With r²SCAN-D4//ωB97X-D3(BJ), we obtain for the gas-phase dissociative ionization e⁻ + NbF5(OMe2) → NbF4(OMe2) + F⁺ + 2 e⁻ (remark: not checked against measurements) a thermodynamic threshold energy at 0 K of 23.20 eV. Calculations on the gas-phase dissociative ionization e⁻ + GeMe3(dmp) → GeMe2(dmp) + CH3⁺ + 2 e⁻ (dmp: 3-dimethylaminopropyl) with B2GP-PLYP-D3(BJ)//ωB97X-D3(BJ) (remark: not checked against measurements) yield a thermodynamic threshold energy at 0 K of 13.11 eV. With PBE0-D3(BJ)//ωB97X-D3(BJ), we obtain for the gas-phase dissociative ionization e⁻ + CoF(iPr-amd) → CoF⁺ + iPr-amd + 2 e⁻ (iPr-amd: N,N'-diisopropylacetamidinato) (remark: not checked against measurements) a thermodynamic threshold energy at 0 K of 12.67 eV. With CCSD(T)//ωB97X-D3(BJ), we obtain for the gas-phase dissociative electron attachment e⁻ + GaCpMe2 → GaMe2 + Cp⁻ (remark: not checked against measurements) a thermodynamic threshold energy at 0 K of 1.23 eV. Calculations on the gas-phase reaction e + BCl2(NC4H8) → BCl(NC4H8) + Cl⁺ + 2e (ligand: pyrrolidino) with CCSD(T)//ωB97X-D3(BJ) (remark: not checked against measurements) yield a thermodynamic threshold energy at 0 K of 18.09 eV. Calculations on the gas-phase dissociative electron attachment e⁻ + Ni(Me-amd)2 → Ni(Me-amd)⁻ (rearranged) + Me-amd (Me-amd: N,N'-dimethylacetamidinato) with ωB97M-V//ωB97X-D3(BJ) (remark: not checked against measurements; spin-contaminated; lacks the spin-orbit correction) yield a thermodynamic threshold energy at 0 K of 3.16 eV. Calculations on the gas-phase dissociative electron attachment e⁻ + Pt(MeCp)HMe2 → Pt(MeCp)HMe + CH3⁻ with r²SCAN-D4//ωB97X-D3(BJ) (remark: not checked against measurements) yield a thermodynamic threshold energy at 0 K of 2.28 eV. With PBE0-D3(BJ)//ωB97X-D3(BJ), we obtain for the gas-phase dissociative electron attachment e⁻ + CrO2(NMe2)2 → CrO2(NMe2) + NMe2⁻ (remark: not checked against measurements; the double hybrid and the other functionals disagree) a thermodynamic threshold energy at 0 K of 1.83 eV. Calculations on the gas-phase dissociative electron attachment e⁻ + GeCl3(SMe) → GeCl2(SMe) + Cl⁻ with CCSD(T)//ωB97X-D3(BJ) (remark: not checked against measurements) yield a thermodynamic threshold energy at 0 K of 0.32 eV. With CCSD(T)//ωB97X-D3(BJ), we obtain for the gas-phase dissociative ionization e⁻ + AsMe2(OSiMe3) → AsMe2⁺ + OSiMe3 + 2 e⁻ (remark: not checked against measurements) a thermodynamic threshold energy at 0 K of 11.73 eV. With r²SCAN-D4//ωB97X-D3(BJ), we obtain for the gas-phase dissociative electron attachment e⁻ + YPhCl2 → YPhCl⁻ (rearranged) + Cl (remark: not checked against measurements) a thermodynamic threshold energy at 0 K of 4.44 eV. Calculations on the gas-phase reaction e + SeCl(NiPr2) → SeCl + NiPr2⁺ + 2e with rearrangement of the cation with PBE0-D3(BJ)//ωB97X-D3(BJ) (remark: not checked against measurements) yield a thermodynamic threshold energy at 0 K of 6.93 eV. With PBE0-D3(BJ)//ωB97X-D3(BJ), we obtain for the gas-phase dissociative ionization e⁻ + Cu(acac)(C2Me2) → Cu(C2Me2) + acac⁺ (rearranged) + 2 e⁻ (C2Me2: 2-butyne, acac: acetylacetonato) (remark: not checked against measurements) a thermodynamic threshold energy at 0 K of 12.86 eV. With CCSD(T)//ωB97X-D3(BJ), we obtain for the gas-phase dissociative electron attachment e⁻ + SiMe3(nBu) → SiMe3⁻ + nBu (remark: not checked against measurements) a thermodynamic threshold energy at 0 K of 2.92 eV. With ωB97M-V//ωB97X-D3(BJ), we obtain for the gas-phase dissociative electron attachment e⁻ + MgCpCl → MgCp⁻ + Cl (remark: not checked against measurements) a thermodynamic threshold energy at 0 K of 3.94 eV. Calculations on the gas-phase dissociative electron attachment e⁻ + AsMe2(NiPr2) → AsMe2 + NiPr2⁻ with r²SCAN-D4//ωB97X-D3(BJ) (remark: not checked against measurements) yield a thermodynamic threshold energy at 0 K of 1.41 eV. With CCSD(T)//ωB97X-D3(BJ), we obtain for the gas-phase ion-pair dissociation e⁻ + OsOF4 → OsOF3⁺ + F⁻ + e⁻ (remark: not checked against measurements; some of this molecule's thresholds have a large triples correction) a thermodynamic threshold energy at 0 K of 10.97 eV. With B2GP-PLYP-D3(BJ)//ωB97X-D3(BJ), we obtain for the gas-phase ion-pair formation e⁻ + Zr(NCO)(NMe2)3 → Zr(NMe2)3⁺ + NCO⁻ + e⁻ (remark: not checked against measurements) a thermodynamic threshold energy at 0 K of 7.13 eV. Calculations on the gas-phase dissociative ionization e⁻ + ScCl2(NHtBu) → ScCl2 + NHtBu⁺ (rearranged) + 2 e⁻ with CCSD(T)//ωB97X-D3(BJ) (remark: not checked against measurements) yield a thermodynamic threshold energy at 0 K of 9.65 eV. With B2GP-PLYP-D3(BJ)//ωB97X-D3(BJ), we obtain for the gas-phase ion-pair formation e⁻ + Co(EtCp)F → CoF⁻ + EtCp⁺ + e⁻ (remark: not checked against measurements; a ground state's spin is unsure) a thermodynamic threshold energy at 0 K of 9.92 eV. Calculations on the gas-phase dissociative ionization e⁻ + ZnMe(OAc) → Zn(OAc)⁺ + CH3 + 2 e⁻ with CCSD(T)//ωB97X-D3(BJ) (remark: not checked against measurements) yield a thermodynamic threshold energy at 0 K of 11.14 eV. Calculations on the gas-phase ion-pair formation e⁻ + Ga(NH2)(NHtBu)2 → Ga(NHtBu)2⁺ + NH2⁻ + e⁻ with ωB97M-V//ωB97X-D3(BJ) (remark: not checked against measurements) yield a thermodynamic threshold energy at 0 K of 8.90 eV. Calculations on the gas-phase DEA channel AlCl3(py) + e⁻ → Cl⁻ + AlCl2(py) (py: pyridine) with CCSD(T)//ωB97X-D3(BJ) (remark: not checked against measurements) yield a thermodynamic threshold energy at 0 K of 1.84 eV. With PBE0-D3(BJ)//ωB97X-D3(BJ), we obtain for the gas-phase dissociative electron attachment e⁻ + CoF(iPr-amd) → CoF⁻ + iPr-amd (iPr-amd: N,N'-diisopropylacetamidinato) (remark: not checked against measurements) a thermodynamic threshold energy at 0 K of 2.56 eV. Calculations on the gas-phase dissociative electron attachment e⁻ + BMe2Ph → BMe2⁻ + Ph with ωB97M-V//ωB97X-D3(BJ) (remark: not checked against measurements) yield a thermodynamic threshold energy at 0 K of 4.98 eV. With CCSD(T)//ωB97X-D3(BJ), we obtain for the gas-phase dissociative electron attachment e⁻ + AlMe2(OSiMe3) → AlMe2⁻ + OSiMe3 (remark: not checked against measurements) a thermodynamic threshold energy at 0 K of 5.01 eV. Calculations on the gas-phase dissociative electron attachment e⁻ + CoCl2(NHMe2) → CoCl(NHMe2)⁻ (as loosely held pieces) + Cl with CCSD(T)//ωB97X-D3(BJ) (remark: not checked against measurements) yield a thermodynamic threshold energy at 0 K of 3.94 eV. Calculations on the gas-phase dissociative ionization e⁻ + BMe3(PMe3) → BMe2(PMe3) + CH3⁺ + 2 e⁻ with r²SCAN-D4//ωB97X-D3(BJ) (remark: not checked against measurements) yield a thermodynamic threshold energy at 0 K of 13.39 eV. Calculations on the gas-phase dissociative electron attachment e⁻ + ZrCl3(hmds) → ZrCl2(hmds)⁻ + Cl (hmds: bis(trimethylsilyl)amido) with B2GP-PLYP-D3(BJ)//ωB97X-D3(BJ) (remark: not checked against measurements) yield a thermodynamic threshold energy at 0 K of 4.04 eV. With CCSD(T)//ωB97X-D3(BJ), we obtain for the gas-phase dissociative ionization e⁻ + InCl2(NC4H8) → InCl(NC4H8) + Cl⁺ + 2 e⁻ (ligand: pyrrolidino) (remark: not checked against measurements) a thermodynamic threshold energy at 0 K of 16.58 eV. Calculations on the gas-phase dissociative electron attachment e⁻ + Co(NH2)(iPr-amd) → Co(iPr-amd) + NH2⁻ (iPr-amd: N,N'-diisopropylacetamidinato) with B2GP-PLYP-D3(BJ)//ωB97X-D3(BJ) (remark: not checked against measurements; spin-contaminated; an electronic state is unsure) yield a thermodynamic threshold energy at 0 K of 3.37 eV. With CCSD(T)//ωB97X-D3(BJ), we obtain for the gas-phase dissociative ionization e⁻ + AlMe(NiPr2) → AlMe⁺ + NiPr2 + 2 e⁻ (remark: not checked against measurements) a thermodynamic threshold energy at 0 K of 10.17 eV.